Calculated properties

Q: What does HSE06 on r2SCAN+rVV10 geometries give for a bilayer of MoSiGeN4 (N-Ge-N-Mo-N-Si-N from the bottom) on WSi2N4 in AbBcBbA BaAcAaB stacking (sites lettered from the bottom, anions in capitals, strained to a common lattice) (remark: not checked against measurements)?
A: The calculated band gap E_g is 1.17 eV.

Task: estimate the DFT-LDA result for scandium-doped rocksalt ZnO, dopant site fraction 12.5%, compensating cation-vacancy site fraction 6.25% (zero stress, one Zn₃₉Sc₆O₄₈ special quasirandom structure (SQS)) (remark: the same calculation in HSE06 missed its lab check).
Answer: calculated band gap E_g (counting any defect levels) 1.70 eV

Task: estimate the HSE06 on r2SCAN+rVV10 geometries result for a rutile cell of 16 TiO₂ formula units in which 1 Y and 1 Sb occupy Ti sites (lowest-energy configuration found, relaxed to zero stress, space group Cm) (remark: not checked against measurements; the rutile cell can't hold a distortion that may lower it).
Answer: calculated band gap E_g 3.41 eV

Task: estimate the HSE06 on r2SCAN+rVV10 geometries result for antipolar orthorhombic (Pbca) HfO₂ doped with 6.25 cat.% Mg, charge-compensated by oxygen vacancies on 3.12% of the O sites (in-plane lattice fixed to the polar phase's (111) plane at 0% biaxial strain, most stable orientation of this phase, one Hf₃₀Mg₂O₆₂ special quasirandom structure) (remark: not checked against measurements).
Answer: calculated band gap E_g (counting any defect levels) 5.64 eV

Task: estimate the HSE06 on r2SCAN+rVV10 geometries result for silicon-doped rocksalt Zn₀.₆₇Mg₀.₃₃O, dopant site fraction 2.08%, compensating cation-vacancy site fraction 2.08% (zero stress, one Zn₃₀Mg₁₆SiO₄₈ special quasirandom structure (SQS)) (remark: this method missed its lab check).
Answer: calculated band gap E_g (counting any defect levels) 3.52 eV

Q: What does HSE give for wurtzite GaN co-doped with Zn (12.5% of cation sites) and Ge (12.5% of cation sites) (zero stress, one Ga₃₆Zn₆Ge₆N₄₈ special quasirandom structure (SQS)) (remark: this method missed its lab check)?
A: The calculated band gap E_g (counting any defect levels) is 2.26 eV.

Task: estimate the HSE06 on r2SCAN+rVV10 geometries result for a bilayer of BiTeI (Te-Bi-I from the bottom) in AbC AbC stacking (sites lettered from the bottom, anions in capitals) (remark: not checked against measurements).
Answer: calculated band gap E_g 1.65 eV

Q: What does GGA-PBEsol give for a rutile cell of 16 TiO₂ formula units in which 1 Dy and 1 Ta occupy Ti sites (lowest-energy configuration found, relaxed to zero stress, space group Cm) (remark: not checked against measurements; the rutile cell can't hold a distortion that may lower it; 4f levels left out)?
A: The calculated band gap E_g is 1.91 eV.